r2SCAN+rVV10 gives FrVS3 (space group P-1) a magnetization M of 0.0 Bohr magnetons per atom.

r²SCAN predicts that Y$_{4}$Fe$_{2}$Ga$_{5}$ (space group P2/m) has a C$_{44}$ of 48.7 GPa, a C$_{55}$ of 30.6 GPa, a C$_{66}$ of 44.3 GPa, a C$_{15}$ of -11.0 GPa, a C$_{25}$ of 0.7 GPa and a C$_{35}$ of -0.7 GPa.

r²SCAN predicts that GdFeSi (space group P4/nmm) has an EFG V$_{zz}$ (Gd) of -3.18 ×10²¹ V/m², a η of the EFG at Gd of 0.00, a Gd NQCC (absolute value) of 97.7 MHz, a maximum gadolinium nuclear quadrupole resonance (NQR) frequency of 48.8 MHz, an EFG V$_{zz}$ (Fe) of -1.71 ×10²¹ V/m² and a η of the EFG at Fe of 0.00.

r²SCAN predicts that Nb$_{2}$VW$_{8}$ (space group C2/m) has a hyperbolic bandwidth of 0.00 eV and an absorptive part ε$_{2}$ of the interband dielectric function averaged from 800 to 2500 nm of 36.

r²SCAN predicts that Sc2CoRh (space group P4/mmm) has an EFG V$_{zz}$ (Sc) of -0.12 ×10²¹ V/m², a η of the EFG at Sc of 0.00, a Sc NQCC (absolute value) of 0.637 MHz, a maximum scandium nuclear quadrupole resonance (NQR) frequency of 0.137 MHz, an EFG V$_{zz}$ (Co) of 0.45 ×10²¹ V/m² and a η of the EFG at Co of 0.00.

r²SCAN gives BaCrTeO$_{6}$ (space group C2) a minimum Cr–O interatomic distance of 1.85 Å, a minimum Te–O interatomic distance of 1.92 Å and a minimum Ba–O interatomic distance of 2.68 Å.

r2SCAN+rVV10 predicts that C$_{3}$H$_{14}$N$_{2}$O$_{11}$S$_{2}$U (space group P-1) has an energy offset between the first and second valence bands of 0.00 eV.

r²SCAN predicts that Ni$_{8}$GaP$_{2}$ (space group P-1) has an atomic volume of 11 Å³ per atom.

r²SCAN predicts that Y$_{6}$MnS$_{8}$ (space group Fm-3m) has an average net Bader charge per Y atom of 1.84 e, an average net Bader charge per Mn atom of 1.25 e and an average net Bader charge per S atom of -1.53 e.

r²SCAN gives Zr$_{3}$Cu (space group P4/mmm) a hyperbolic bandwidth of 0.00 eV and an absorptive part ε$_{2}$ of the interband dielectric function averaged from 800 to 2500 nm of 55.

r²SCAN predicts that La$_{2}$Pt$_{3}$ZnGe$_{4}$ (space group P-4m2) has an imaginary part of the interband dielectric function at 3 eV of 12 and an imaginary part of the interband dielectric function at 5 eV of 7.6.

r2SCAN+rVV10 gives BaSrHgAs$_{2}$ (space group Cmc2$_{1}$) a Sr NQCC (absolute value) of 15.6 MHz and a maximum strontium nuclear quadrupole resonance (NQR) frequency of 2.54 MHz.

r²SCAN predicts that Sc$_{3}$Pt$_{4}$Ge$_{4}$ (space group Immm) has a real part of the relative permittivity at 633 nm of 10 and an optical dielectric constant (imaginary part, 633 nm) of 22.

r²SCAN gives Sc4PdCu3 (space group P4/mmm) an imaginary part of the interband dielectric function at 3 eV of 6.9 and an imaginary part of the interband dielectric function at 5 eV of 9.7.

r2SCAN+U predicts that Li$_{4}$Ni$_{2}$OF$_{7}$ (space group Cm) has an energy separation to the next valence band of the same spin of 0.22 eV.

r²SCAN predicts that tetragonal Mn$_{2}$B has an imaginary part of the interband dielectric function at 3 eV of 17 and an imaginary part of the interband dielectric function at 5 eV of 13.